With r2SCAN shifted to the HSE06 gap + spin-orbit coupling, we obtain for Br6 Cs1 Pb1 Sb1 (P312) a photon energy at which the direct absorption coefficient reaches 1 μm⁻¹ of 3.20 eV, a calculated energy difference ΔE (absorption onset minus band gap) of 0.05 eV, a photon energy at which the direct absorption coefficient reaches 10 μm⁻¹ of 3.41 eV, a direct contribution to the absorption coefficient at 589 nm of 0.00 per μm and a limiting efficiency of a 0.5-micrometre-thick solar cell based on the direct absorption spectrum of 2.8 %.
With r2SCAN+rVV10, we obtain for potassium strontium neptunium sulfide (K₃Sr₂NpS₆) (C2/m) a mean atomic volume of 27.7 Å³/atom.